Calculated properties

Sn:HfO₂ in the non-polar Pbcn phase, 12.5% Sn on cation sites, fully relaxed, single Hf₂₈Sn₄O₆₄ SQS by r2SCAN+rVV10 => average Bader charge of Sn 2.62 e, average Bader charge of Hf 2.74 e, average Bader charge of O -1.36 e
baddeleyite-type (P21/c) HfO₂ with Sn substituting 3.12% of the cations and uncompensated vacancies on 1.56% of the O sites, fully relaxed, single Hf₃₁SnO₆₃ SQS by r2SCAN+rVV10 => average Bader charge of Sn 1.48 e, average Bader charge of Hf 2.72 e, average Bader charge of O -1.36 e
Sn-doped polar orthorhombic (Pca2_1) Hf₀.₅Zr₀.₅O₂ with Sn on 6.25% of the cation sites and uncompensated vacancies on 3.12% of the O sites, fully relaxed, single Hf₁₅Zr₁₅Sn₂O₆₂ SQS by r2SCAN+rVV10 => average Bader charge of Sn 1.45 e, average Bader charge of Hf 2.72 e, average Bader charge of Zr 2.68 e, average Bader charge of O -1.35 e
Sn:HfO₂ in the non-polar Pbcn phase, 37.5% Sn on cation sites, fully relaxed, single Hf₂₀Sn₁₂O₆₄ SQS by r2SCAN+rVV10 => average Bader charge of Sn 2.62 e, average Bader charge of Hf 2.74 e, average Bader charge of O -1.35 e
antipolar orthorhombic (Pbca) ZrO2 with Sn on 12.5% of the cation sites, stress-free, one quasi-random Zr28Sn4O64 cell by r2SCAN+rVV10 => average Bader charge of Sn 2.60 e, average Bader charge of Zr 2.69 e, average Bader charge of O -1.34 e
monoclinic Hf₀.₅Zr₀.₅O₂ (P21/c) alloyed with Sn at 6.25% of the metal sites, in-plane lattice fixed to the polar phase's (111) plane at 0% biaxial strain, most stable orientation of this phase, one Hf₁₅Zr₁₅Sn₂O₆₄ special quasirandom structure by r2SCAN+rVV10 (remark: the monoclinic phase is strongly distorted) => average Bader charge of Sn 2.60 e, average Bader charge of Hf 2.73 e, average Bader charge of Zr 2.69 e, average Bader charge of O -1.35 e
baddeleyite-type (P21/c) ZrO₂ with Sn substituting 6.25% of the cations and uncompensated vacancies on 3.12% of the O sites, fully relaxed, single Zr₃₀Sn₂O₆₂ SQS by r2SCAN+rVV10 => average Bader charge of Sn 1.48 e, average Bader charge of Zr 2.67 e, average Bader charge of O -1.34 e
centrosymmetric orthorhombic HfO₂ (space group Pbcn) with 6.25% of the cations replaced by Sn and 1.56% of the O sites left vacant without charge compensation, fully relaxed, single Hf₃₀Sn₂O₆₃ SQS by r2SCAN+rVV10 => average Bader charge of Sn 2.04 e, average Bader charge of Hf 2.73 e, average Bader charge of O -1.37 e
tin-doped tetragonal-phase HfO₂ (P42/nmc), doping level 18.8% of cation sites, fully relaxed, single Hf₂₆Sn₆O₆₄ SQS by r2SCAN+rVV10 (remark: the tetragonal cell is distorted, and is tetragonal only on average) => average Bader charge of Sn 2.59 e, average Bader charge of Hf 2.74 e, average Bader charge of O -1.35 e
monoclinic HfO₂ (P21/c) alloyed with Sn at 6.25% of the metal sites, in-plane lattice fixed to the polar phase's (111) plane at -2% biaxial strain, most stable orientation of this phase, one Hf₃₀Sn₂O₆₄ special quasirandom structure by r2SCAN+rVV10 (remark: the monoclinic phase is strongly distorted) => average Bader charge of Sn 2.61 e, average Bader charge of Hf 2.73 e, average Bader charge of O -1.36 e